First-principles data

r2SCAN predicts that a neutral selenium vacancy (VSe) in a sheet of Hf3S4Se2 (27-atom cell, from the pure elements) (remark: doubtful) has a formation energy E_f of 3.76 eV.
PBEsol predicts that a neutral silicon vacancy (VSi) in hexagonal Ge3Si3N8 (P-6, #174) (28-atom cell, from the pure elements) (remark: doubtful) has a formation energy E_f of 11.84 eV.
rSCAN predicts that a neutral hydrogen interstitial defect (H_i) in trigonal ZrTi2N3 (P-3m1, #164) (24-atom cell) has a density of states within about 0.4 eV of the Fermi energy of 0.364 states/eV per atom.
PBEsol predicts that rhombohedral MgGeTi2O6 (R3, #146) has a Γ-point frequency of the computational cell's topmost phonon branch of 695.3 cm-1.
PBEsol gives a sheet of BN (P-6m2) (1 layer) an IP of 5.91 eV.
r2SCAN+D3(BJ)-ATM gives a neutral tungsten-on-titanium antisite defect (WTi) (site 2 of 2) in rhombohedral WTi3C4 (R-3m, #166) (32-atom cell, from the pure elements) a formation energy E_f of 1.58 eV.
rev-vdW-DF2 predicts that a sheet of Sn3PtSe8 (C2/m) (1 layer) has an E_f of -0.28 eV/atom.
PBEsol predicts that a neutral silicon vacancy (VSi) (8-fold site) in tetragonal Ba3Si4 (P4_2/mnm, #136) (28-atom cell, Ba-rich) has a formation energy E_f of 0.23 eV.
MACE-MPA-0 (machine-learned potential) gives Sn3Si (P-4m2) a V/N of 31.1 Å^3/atom.
PBE+D3(BJ) predicts that a neutral In-on-Se antisite (site 3 of 3) in In3GaSe3S (P3m1) (32-atom cell, from the pure elements) (remark: doubtful) has a formation energy E_f of 2.56 eV.
MACE-MPA-0 (machine-learned potential) gives orthorhombic ZrHf3O8 (C222, #21) a G_VRH of 42.57 GPa, a Hill Young's modulus E_H of 117.4 GPa, a Γ-point frequency of the computational cell's topmost phonon branch of 702.2 cm-1, a Poisson's ratio (Hill) of 0.379, a polycrystalline P-wave velocity of 5.502 km/s and a S-wave velocity of the polycrystalline material of 2.426 km/s.
HSE03 predicts that molybdenum on the tungsten site (MoW) in a sheet of WS2 (1 in 12) has an IP of 6.07 eV.
r2SCAN predicts that CuAu-I AlGaAs2 (remark: doubtful: it includes the strain energy of another functional's geometry) has an enthalpy of mixing ΔH_mix from the F-43m end members AlAs and GaAs of 3.460 meV/atom.
LDA predicts that a (001) slab of rocksalt CdO (7.1 Å film) (remark: doubtful) has a density of states within about 0.2 eV of the Fermi energy of 0.072 states/eV per atom.
PET-OMat-S (machine-learned potential) gives a sheet of Hf3SeS4Te (remark: doubtful: the cell and its end members may not have kept one structure) a ΔE_mix vs. isostructural 2D Hf3Se5Te and 2D Hf3S5Te of -0.507 meV/atom.
PBE gives niobium on the tungsten site (NbW) (site 2 of 4) in trigonal W4Se5Te3 (P3m1, #156) (1 in 12) (remark: doubtful: it includes the strain energy of another functional's geometry) a substitution energy of -1.17 eV.